With ωB97M-V//r2SCAN+rVV10, we obtain for AlCl₃ on (2×1) Si₀.₅Ge₀.₅(100) with the dimer dangling bonds saturated by hydrogen, one H per dimer atom (adsorbed without dissociation, 0.82/nm²) (remark: not checked against measurements; one random arrangement of the alloy) an adsorption energy using one-half the total energy of free Al₂Cl₆ as the zero of -0.16 eV.

Calculations on AlCl₃ on the (101) surface of α-cristobalite SiO₂ carrying 4.9 OCH₃ groups per nm² (adsorbed without dissociation, 0.61/nm²) with ωB97M-V//r2SCAN+rVV10 (remark: not checked against measurements; at best metastable, as a reacted form is lower in r2SCAN+rVV10) yield an adsorption energy using one-half the total energy of free Al₂Cl₆ as the zero of -1.01 eV.

With ωB97M-V//r2SCAN+rVV10, we obtain for AlCl₃ adsorbed on chlorinated rutile TiO₂(110) with 2.6 terminal and 2.6 bridging Cl per nm² (adsorbed without dissociation, 0.87/nm²) (remark: not checked against measurements; depends on the slab's thickness) an adsorption energy using one-half the total energy of free Al₂Cl₆ as the zero of -1.09 eV.

With HSE06-D3//r2SCAN+rVV10, we obtain for AlCl3 adsorbed on Si(100)-(2×1), with one F on each dimer atom (coverage 0.85 per nm², intact) (remark: not checked against measurements; at best metastable, as a reacted form is lower in r2SCAN+rVV10) an adsorption energy using one-half the total energy of free Al₂Cl₆ as the zero of -0.35 eV.

Calculations on one Ne atom on free-standing pristine monolayer 1T-PtSe2 with RPBE-D3(0) on r2SCAN+rVV10 geometries (remark: r2SCAN+rVV10 missed its lab check on the few such cases measured) yield a physisorption energy (negative if bound) of -0.034 eV.

Calculations on AlCl₃* on m-ZrO₂(001) fluorinated with 7.5 bridging F per nm² (adsorbed without dissociation, 0.93/nm²) with HSE06-D3//r2SCAN+rVV10 (remark: not checked against measurements) yield an adsorption energy using one-half the total energy of free Al₂Cl₆ as the zero of -1.73 eV.

Calculations on H/Al₃Sc(111) (Al–Sc-terminated surface) (1.1 hydrogen atoms per square nanometre, energetically most favourable site) with BEEF-vdW on rescaled rev-vdW-DF2 geometries (remark: the same calculation in rev-vdW-DF2 missed its lab check on pure metals) yield an E_ads(H) vs. ½ H₂(g) (exothermic if < 0) of -0.34 eV.

Calculations on an adsorbed P atom on the Ir(111) surface (1.7 phosphorus atoms per square nanometre, energetically most favourable site) with RPBE on rescaled rev-vdW-DF2 geometries (remark: the same calculation in rev-vdW-DF2 missed its lab check on pure metals) yield an adsorption energy of P relative to gas-phase PH₃ − 3/2 H₂ (negative = exothermic) of -1.93 eV.